First-principles data

Task: estimate the r2SCAN on r2SCAN+rVV10 geometries result for a surface Cu atom (bonded to 9 Cu, and to Al of the adsorbate; level with the adsorbate-free surface's top heavy atom; one of 2 alike) beside intact adsorbed AlMe2Cl on bare Cu(111) (coverage 1.14 per nm²).
Answer: ground-state partial charge on Cu from Bader analysis -0.16 e and Bader atomic charge q(Cu) in the core-hole final state, hole charge counted 0.35 e